Calculated properties

[PBE] MgCuO2 (space group R-3m): volume per atom = 9.9 Å^3/atom
[PBE] AgIr3Ni2 intermetallic (space group No. 156): net magnetic moment μ = 0.27 μB per atom
[HSE06@PBE] ordered Ge0.75Si0.25O2 (space group No. 5): calculated bandgap = 5.49 eV
[PBE] NbNiSi (space group Pnma): net magnetic moment μ = 0.00 μB per atom